compound; case; functional; remark; result
vacuum-separated HfO2 (001) slab containing 6 cation planes and constructed from the antipolar orthorhombic structure (space group Pbca); indexed to lattice parameters 10.0, 5.2 and 5.0 Å, clean slab, each 52 Å² surface cell containing 1 O vacancy and 2 La on second-cation-layer Hf sites; r2SCAN+rVV10; "not checked against measurements; includes a lasting rearrangement of the host"; "La doping energy ΔE with uptake of La2O3 (hexagonal) and release of HfO2 (monoclinic) 0.207 eV per La; dopant-induced shift in the vacuum-level step ΔE_vac (dopant side minus far side) -0.51 eV"
unsupported (-111) nanosheet comprising 6 cationic layers of m-ZrO2 (P21/c); clean, 1 La in place of Zr plus 1 F in place of O per 44 Å² surface cell, dopants in the second cation layer; PBEsol on r2SCAN+rVV10 geometries; not checked against measurements; "solution energy of La taking up hexagonal La2O3 and HF and giving off monoclinic ZrO2 and H2O -0.070 eV per La; dopant-induced shift in the vacuum-level step ΔE_vac (dopant side minus far side) 0.46 eV"